DFT results

* Cd6 S2 Se1 Te3 (P3m1), -2.4% (10$\bar{1}$0) biaxial strain: HSE computed direct gap E$_g$,dir 0.842 eV, energy difference ΔE with respect to the unstrained lattice 8.651 meV per atom, avg. in-plane stress (+ = tension) -1.735 GPa
* Cd1 Hf1 Mg1 O4 (Imma): HSE computed direct gap E$_g$,dir 4.306 eV
* Pt5 S8 Se2 (P$\bar{3}$m1): HSE06+D3 computed direct gap E$_g$,dir 1.567 eV
* Cl1 F1 H4 Rb6 (C2/m): GW (G₀W₀@r²SCAN) computed direct gap E$_g$,dir 5.795 eV
* boron monoselenide (R$\bar{3}$m), pressure: 2 GPa: DFT-LDA computed direct gap E$_g$,dir 3.025 eV
* CdSiCl6 (R-3): DD-r²SCANH computed direct gap E$_g$,dir 4.846 eV
* Ag2CdSnTeS2Se (Cm): HSE computed direct gap E$_g$,dir 0.790 eV
* Ge4SSe3 (Pm), +2% uniaxial strain along [010]: r²SCAN+rVV10 computed direct gap E$_g$,dir 1.234 eV
* Ga2 In1 N4 Sc1 (Pmm2): HSE computed direct gap E$_g$,dir 2.452 eV, median of the energy distribution of optical transitions 7.630 eV
* C$_{18}$H$_{22}$Al$_2$O$_4$Se$_2$ (P$\bar{1}$): TASK computed direct gap E$_g$,dir 4.551 eV
* Br4 Fr3 K1 (Cmmm), uniaxially strained by -3% along [010]: DD-r²SCANH computed direct gap E$_g$,dir 6.635 eV
* Au2 Se4 Sn1 Sr1 (I222), pressure: 4 GPa: HSE computed direct gap E$_g$,dir 1.035 eV